Simulation summary

At the DFT (r2SCAN) level, Zn$_{2}$GaSbO$_{6}$ (R3) (T/K = 300) shows a cubic-to-harmonic force ratio in percent at classical thermal displacements of 15, a percentage contribution of four-phonon processes to the scattering of heat-carrying phonons of 12 and a coherence contribution to lattice thermal conductivity in percent of 7. According to DFT (r2SCAN), NaBa$_{3}$TaO$_{6}$ (R$\bar{3}$c) (T/K = 600) has a cubic-to-harmonic force ratio in percent at classical thermal displacements of 25, a percentage contribution of four-phonon processes to the scattering of heat-carrying phonons of 11 and a coherence contribution to lattice thermal conductivity in percent of 23. At the r2SCAN+U level, Sr$_{6}$NiRu$_{2}$O$_{12}$ (C2/m) (T/K = 600) shows a cubic-to-harmonic force ratio in percent at classical thermal displacements of 22 and a percentage contribution of four-phonon processes to the scattering of heat-carrying phonons of 21. At the DFT (r2SCAN) level, BaPd(SeO3)2 (C2/c) (at 300 K) shows a cubic-to-harmonic force ratio in percent at classical thermal displacements of 17, a percentage contribution of four-phonon processes to the scattering of heat-carrying phonons of 26 and a coherence contribution to lattice thermal conductivity in percent of 20. According to DFT (r2SCAN), Mo$_{3}$Te$_{4}$ (R$\bar{3}$) (T/K = 300) has a cubic-to-harmonic force ratio in percent at classical thermal displacements of 18, a percentage contribution of four-phonon processes to the scattering of heat-carrying phonons of 3 and a coherence contribution to lattice thermal conductivity in percent of 2. At the DFT (r2SCAN) level, TaVO5 (P4/n) (at 300 K) shows a cubic-to-harmonic force ratio in percent at classical thermal displacements of 14, a percentage contribution of four-phonon processes to the scattering of heat-carrying phonons of 10 and a coherence contribution to lattice thermal conductivity in percent of 7. At the r2SCAN+rVV10 level, Cs$_{3}$Ac$_{3}$ThSe$_{8}$ (R$\bar{3}$m) (T/K = 300) shows a cubic-to-harmonic force ratio in percent at classical thermal displacements of 21, a percentage contribution of four-phonon processes to the scattering of heat-carrying phonons of 8 and a coherence contribution to lattice thermal conductivity in percent of 11. At the DFT (r2SCAN) level, wurtzite AlAs (P63mc) (at 300 K) shows a cubic-to-harmonic force ratio in percent at classical thermal displacements of 16, a percentage contribution of four-phonon processes to the scattering of heat-carrying phonons of 20 and a coherence contribution to lattice thermal conductivity in percent of 0.00. According to r2SCAN+rVV10, orthorhombic potassium thioantimonate (T/K = 300) has a cubic-to-harmonic force ratio in percent at classical thermal displacements of 22, a percentage contribution of four-phonon processes to the scattering of heat-carrying phonons of 27 and a coherence contribution to lattice thermal conductivity in percent of 44. According to r2SCAN+U, triple perovskite barium cobalt tantalate (T/K = 300) has a cubic-to-harmonic force ratio in percent at classical thermal displacements of 15, a percentage contribution of four-phonon processes to the scattering of heat-carrying phonons of 6 and a coherence contribution to lattice thermal conductivity in percent of 8. At the DFT (r2SCAN) level, olivine-type Mg$_{2}$SiSe$_{4}$ (T/K = 300) shows a cubic-to-harmonic force ratio in percent at classical thermal displacements of 18, a percentage contribution of four-phonon processes to the scattering of heat-carrying phonons of 6 and a coherence contribution to lattice thermal conductivity in percent of 8. At the DFT (r2SCAN) level, YAsO$_{3}$ (R3m) (T/K = 300) shows a cubic-to-harmonic force ratio in percent at classical thermal displacements of 15, a percentage contribution of four-phonon processes to the scattering of heat-carrying phonons of 9 and a coherence contribution to lattice thermal conductivity in percent of 2. According to r2SCAN+rVV10, BaMgS$_{2}$ (Pmmn) (T/K = 600) has a cubic-to-harmonic force ratio in percent at classical thermal displacements of 27, a percentage contribution of four-phonon processes to the scattering of heat-carrying phonons of 14 and a coherence contribution to lattice thermal conductivity in percent of 12. According to DFT (r2SCAN), CuAuGa$_{2}$O$_{4}$ (P$\bar{6}$m2) (T/K = 600) has a cubic-to-harmonic force ratio in percent at classical thermal displacements of 23, a percentage contribution of four-phonon processes to the scattering of heat-carrying phonons of 15 and a coherence contribution to lattice thermal conductivity in percent of 4. According to DFT (r2SCAN), SrVSeO6 (P-31c) (at 300 K) has a cubic-to-harmonic force ratio in percent at classical thermal displacements of 13, a percentage contribution of four-phonon processes to the scattering of heat-carrying phonons of 4 and a coherence contribution to lattice thermal conductivity in percent of 11. According to DFT (r2SCAN), Ba$_{3}$Sc$_{4}$O$_{9}$ (R$\bar{3}$) (T/K = 300) has a cubic-to-harmonic force ratio in percent at classical thermal displacements of 13, a percentage contribution of four-phonon processes to the scattering of heat-carrying phonons of 13 and a coherence contribution to lattice thermal conductivity in percent of 26.